Computed values

Crystal  Symmetry  Case  Method  Result
BiSbO4  Cmmm  +1.6% biaxial strain in the (001) plane  LDA  hole effective mass (harmonic mean over directions) 0.699 m₀; E_strain 5.607 meV atom⁻¹; half-trace of the in-plane stress tensor (compression negative) 3.872 GPa
cubic O3 Pb1 Si1  Pm-3m  -  GLLB-SC  hole effective mass (harmonic mean over directions) 0.568 m₀